DFT results

r2SCAN meta-GGA gives interstitial O at the Σ9 (114)[1-10] symmetric tilt grain boundary in bcc Mo (one O atom per 0.21 nm² of boundary, pulled along its normal at 0 K with the lateral lattice held, 36-site bicrystal 4.5 Å across at its narrowest with boundaries 14 Å apart, strain counted from the clean bicrystal's length, tension positive) a normal stress at 12% elongation of 20.6 GPa.